MACE-MPA-0 (machine-learned potential) gives KLaTiBiO₆ (F-43m) a lowest optical phonon at the zone centre (negative if imaginary) of -245.8 cm⁻¹.
PET-OMat-S (machine-learned potential) predicts that Ir₂Ni₆TaSi₃ (Pm) has a lowest optical phonon at the zone centre (negative if imaginary) of 53.58 cm⁻¹.
PBE gives NaTl-type lithium aluminide (-2% biaxial strain in the (111) plane) a lowest optical phonon at the zone centre (negative if imaginary) of 272.8 cm⁻¹.
MACE-MPA-0 (machine-learned potential) gives Ag₃Cu₂NiSn₂ (Pmm2) a lowest optical phonon at the zone centre (negative if imaginary) of 23.99 cm⁻¹.
PET-OMat-S (machine-learned potential) gives magnesium germanium nitride (R3m) a lowest optical phonon at the zone centre (negative if imaginary) of 145.6 cm⁻¹.
PBEsol gives Pb₂TiSnO₆ (Pmm2) a lowest optical phonon at the zone centre (negative if imaginary) of -35.04 cm⁻¹.
PET-OMat-S (machine-learned potential) predicts that La4PdNiO8 (C2/m) (remark: not the ground state) has a lowest optical phonon at the zone centre (negative if imaginary) of -226.3 cm⁻¹.
r2SCAN predicts that cubic calcium stannate (remark: doubtful) has a lowest optical phonon at the zone centre (negative if imaginary) of -127.5 cm⁻¹.
PBE gives InGa₃Sb₄ (P3m1) a lowest optical phonon at the zone centre (negative if imaginary) of 46.97 cm⁻¹.
PET-OMat-S (machine-learned potential) gives GaB₂As₃ (Imm2) (+1% biaxial strain in the (001) plane) a lowest optical phonon at the zone centre (negative if imaginary) of 105.1 cm⁻¹.
PET-OMat-S (machine-learned potential) gives ScN (P63mc) (on the lattice of InN) a lowest optical phonon at the zone centre (negative if imaginary) of 172.2 cm⁻¹.
PBEsol gives lithium tellurate (Cmcm) a lowest optical phonon at the zone centre (negative if imaginary) of 37.38 cm⁻¹, a mean electronic relative permittivity of 3.454 and a long-wavelength refractive index (mean over directions) of 1.859.